First-principles data

We ran HSE06 with spin–orbit coupling on α-SnS in No. 62 and found that its thermoelectric power of the undoped crystal at 600 K is -68 μV/K and its thermoelectric power of the undoped crystal at 900 K is -57 μV/K.
When free carriers (electrons) in tetragonal AlInN2 in No. 122 is calculated with HSE06 with spin–orbit coupling, the thermoelectric power (TEP) at 300 K with doping of 1e+18 per cubic centimetre is -301 μV/K, the thermoelectric power (TEP) at 300 K with doping of 1e+19 per cubic centimetre is -126 μV/K and the thermoelectric power (TEP) at 300 K with doping of 1e+20 per cubic centimetre is -34 μV/K.
We ran r2SCAN on cubic FeMoGe in No. 216 (at T = 600 K) and found that its phonon thermal conductivity (κ_ph) is 17 W m⁻¹ K⁻¹, its isotopically pure lattice thermal conductivity is 18 W m⁻¹ K⁻¹, its phonon thermal conductivity for a grain size of 100 nm is 12 W m⁻¹ K⁻¹, its lattice thermal diffusivity is 6.1 mm²/s, its isochoric volumetric heat capacity is 2.78 MJ/(m³ K) and its heat-capacity-weighted anharmonic linewidth (% of frequency) is 0.98.
We ran HSE06 on cubic RhPS in No. 198 and found that its high-frequency dielectric constant ε_∞ is 13.8, its refractive index is 3.72, its refractive index anisotropy (Δn) is 0.000, its reflectivity below the band gap is 0.332 and its high-frequency polarizability α_∞ is 8.79 Å³ per formula unit.
When hexagonal SnSrSi3O9 in No. 188 (at T = 600 K) is calculated with r2SCAN, the lattice thermal conductivity κ_L in the a direction is 1.9 W m⁻¹ K⁻¹, the lattice thermal conductivity along the b axis is 1.9 W m⁻¹ K⁻¹ and the c-axis lattice thermal conductivity is 2.8 W m⁻¹ K⁻¹.
We ran PBEsol with spin–orbit coupling on Y3SiTe2 in Immm and found that its phonon energy at 50% accumulation of the 77 K electrical resistivity is 12 meV.
We ran r2SCAN+rVV10 on monoclinic Yb3NdS6 in No. 11 (at T = 600 K) and found that its wavenumber below which modes carry 50% of the heat in a polycrystal with 100 nm grains is 52 1/cm and its wavenumber below which modes carry 90% of the heat in a polycrystal with 100 nm grains is 102 1/cm.
We ran r2SCAN on cubic Sn2In2O7 in No. 227 and found that its atomic volume is 12.2 Å³/atom.
When SeS2 in C2 is calculated with r2SCAN and r2SCAN+rVV10 (remark: signs depend on the cell's orientation), the purely electronic Pockels coefficient r63 is -2.47 pm/V, the purely electronic Pockels coefficient r43 is -1.43 pm/V, the purely electronic Pockels coefficient r52 is -1.65 pm/V, the purely electronic Pockels coefficient r12 is -1.11 pm/V, the purely electronic Pockels coefficient r41 is -1.31 pm/V and the purely electronic Pockels coefficient r32 is -1.23 pm/V.
We ran r2SCAN+U on orthorhombic CoErO3 in No. 62 (at T = 600 K) and found that its κ_L along a in a single 100 nm grain is 4.0 W m⁻¹ K⁻¹, its lattice thermal conductivity κ_L of an individual 100 nm crystallite along the b axis is 3.8 W m⁻¹ K⁻¹ and its intragranular κ_lat along the c axis (grain size 100 nm) is 3.5 W m⁻¹ K⁻¹.
We ran r2SCAN on monoclinic BaCaC2O6 in No. 11 and found that its Ba a-axis RMS displacement at 298 K is 0.090 Å, its rms displacement of Ba along the b axis at 298 K is 0.098 Å, its rms thermal displacement of Ba atoms parallel to c at 298 K is 0.102 Å, its Ca a-axis RMS displacement at 298 K is 0.089 Å, its rms displacement of Ca along the b axis at 298 K is 0.083 Å and its rms thermal displacement of Ca atoms parallel to c at 298 K is 0.091 Å.
When YP3O9 in P21/m is calculated with r2SCAN, the ε(0) is 5.6.
We ran r2SCAN on tetragonal Mn2Sr2OSe2F2 in No. 139 (at T = 300 K) and found that its κ_L along a in a single 100 nm grain is 1.8 W m⁻¹ K⁻¹, its lattice thermal conductivity κ_L of an individual 100 nm crystallite along the b axis is 1.8 W m⁻¹ K⁻¹ and its intragranular κ_lat along the c axis (grain size 100 nm) is 0.80 W m⁻¹ K⁻¹.
We ran r2SCAN on thortveitite-type Sc2Ge2O7 in C2/m and found that its frequency of the strongest IR mode is 705 1/cm, its highest infrared intensity among the vibrational modes is 1880 km/mol, its total infrared absorption intensity is 9589 km/mol and its highest polar LO phonon frequency is 1078 1/cm.
We ran r2SCAN+rVV10 on triclinic Ni2P2Se3S3 in No. 1 (at T = 300 K) and found that its median MFP of heat-carrying phonons is 84 nm, its median group velocity of heat-carrying phonons is 3.1 km/s and its median relaxation time τ of the heat carriers is 24 ps.
We ran r2SCAN with spin–orbit coupling on free carriers (electrons) in rhombohedral WNb2Ba4O12 in No. 160 and found that its maximum power factor per unit relaxation time (PF/τ) for Seebeck magnitudes ≥ 100 μV/K at 300 K is 4.6 ×10¹⁰ W/(m K² s).
When orthorhombic Rh2SrB2 in No. 70 is calculated with r2SCAN, the phonon energy at 50% accumulation of the 77 K electrical resistivity is 15 meV.
We ran r2SCAN with spin–orbit coupling on electrons in PtP2O6F2 in P-3 (remark: The electrons are so heavy that they may hop rather than move in bands, which the calculation assumes) and found that its thermoelectric power (TEP) at 600 K with doping of 1e+18 per cubic centimetre is -878 μV/K, its thermoelectric power (TEP) at 600 K with doping of 1e+19 per cubic centimetre is -680 μV/K, its thermoelectric power (TEP) at 600 K with doping of 1e+20 per cubic centimetre is -481 μV/K and its thermoelectric power (TEP) at 600 K with doping of 1e+21 per cubic centimetre is -282 μV/K.
When tetragonal In2BaTe4 in No. 125 is calculated with r2SCAN+rVV10, the Ba-projected ⟨ω_ph⟩ is 73 1/cm, the In-projected ⟨ω_ph⟩ is 116 1/cm and the Te-projected ⟨ω_ph⟩ is 95 1/cm.
When orthorhombic InAsSe3 in No. 36 is calculated with r2SCAN+rVV10, the enthalpy of formation is -0.40 eV per atom.
When free carriers (electrons) in rhombohedral ScYO3 in No. 148 is calculated with HSE06 with spin–orbit coupling, the maximum power factor divided by relaxation time at 300 K is 25 ×10¹⁰ W/(m K² s), the maximum power factor divided by relaxation time at 600 K is 54 ×10¹⁰ W/(m K² s) and the maximum power factor divided by relaxation time at 900 K is 70 ×10¹⁰ W/(m K² s).
We ran r2SCAN and r2SCAN+rVV10 on orthorhombic CuYCaTe2Se in No. 63 and found that its highest polar LO phonon frequency is 215 1/cm.
When monoclinic AlLaTe2 in No. 6 (at T = 600 K) is calculated with r2SCAN+rVV10, the phonon thermal conductivity (κ_ph) is 2.3 W m⁻¹ K⁻¹, the isotopically pure lattice thermal conductivity is 2.4 W m⁻¹ K⁻¹, the phonon thermal conductivity for a grain size of 100 nm is 1.9 W m⁻¹ K⁻¹, the lattice thermal diffusivity is 1.7 mm²/s, the isochoric volumetric heat capacity is 1.40 MJ/(m³ K) and the heat-capacity-weighted anharmonic linewidth (% of frequency) is 2.9.
When orthorhombic Sr3BaS4 in No. 65 (at T = 600 K) is calculated with r2SCAN+rVV10, the lattice thermal conductivity κ_L in the a direction is 3.2 W m⁻¹ K⁻¹, the lattice thermal conductivity along the b axis is 3.0 W m⁻¹ K⁻¹ and the c-axis lattice thermal conductivity is 3.7 W m⁻¹ K⁻¹.